{"compound": "ZnSe", "space_group": "F-43m", "system": "slip by 1/2[1-10] on (111), in the shuffle set, under 3% tensile strain along the plane's normal, counting the work against that constant stress", "method": "PBEsol on r²SCAN geometries", "remark": "not checked against measurements", "unstable stacking fault energy γ_usf with in-plane relaxation also allowed [mJ/m²]": 741}
{"compound": "InAs", "space_group": "F-43m, #216", "system": "slip by 1/2[1-10] on the (111) plane, shuffle set, normal strain of +3% (positive = tensile), energies as enthalpies at that constant normal stress", "method": "PBEsol on r²SCAN geometries", "remark": "not checked against measurements", "unstable stacking fault energy γ_usf with relaxation only normal to the slip plane [mJ/m²]": 761}